Calculations on Nd2CaN2Se [P63/mmc, #194] with r2SCAN meta-GGA (remark: 4f moments left out) yield a net spin moment of 0.00 μB/atom.

Calculations on CoFeTi [Imma, #74] with r2SCAN meta-GGA yield a net spin moment of 0.90 μB/atom.

Calculations on ScNiC2 [P4/nmm] with r2SCAN meta-GGA yield a net spin moment of 0.00 μB/atom.

Calculations on KNb2S4 [P-6m2] with r2SCAN meta-GGA yield a net spin moment of 0.00 μB/atom.